DFT results

Crystal; Space group; System; Functional; Result; expt.
TaPO5; P4/nmm; As substituting for P, 1 in 8; MS0; "theoretical largest energy gap near the Fermi level 4.235 eV; theoretical energy separation between the highest filled and lowest empty states 4.235 eV"; -
Cd2Al7GeAs8S2; Cm; far pair; optB88-vdW; "theoretical largest energy gap near the Fermi level 0.652 eV; theoretical energy separation between the highest filled and lowest empty states 0.000 eV"; -
SrThBr6; -; I dopant on a Br site (IBr) (next to 2 Th) in a sheet, 1 in 24; HISS; "theoretical largest energy gap near the Fermi level 4.095 eV; theoretical energy separation between the highest filled and lowest empty states 4.095 eV"; -
Mg3Cd4S6Se; Cm; As dopant on a S site (AsS) (site 2 of 6), 1 in 12; r2SCAN+D3(BJ); "theoretical largest energy gap near the Fermi level 1.097 eV; theoretical energy separation between the highest filled and lowest empty states 0.732 eV"; -
CsIrS2; P63/mmc; -; AM05; "theoretical largest energy gap near the Fermi level 1.150 eV; theoretical energy separation between the highest filled and lowest empty states 1.150 eV"; -
keatite (SiO2); P4_32_12; neutral O vacancy (VO) (site 3 of 3), 36-atom cell; HSE06; "theoretical largest energy gap near the Fermi level 6.739 eV; theoretical energy separation between the highest filled and lowest empty states 6.739 eV"; undoped SiO2 (amorphous, fused silica): band gap = 8.9 eV
Pb6STe5; P-1; -; LDA; "theoretical largest energy gap near the Fermi level 0.674 eV; theoretical energy separation between the highest filled and lowest empty states 0.674 eV"; -
NaMnBi; P4/nmm; -; HISS; "theoretical largest energy gap near the Fermi level 1.353 eV; theoretical energy separation between the highest filled and lowest empty states 1.353 eV; max. atomic spin moment ms 4.532 Bohr magnetons"; ordered moment = 4.58 μB (PbFCl type, for Mn, extrapolated to 0 K)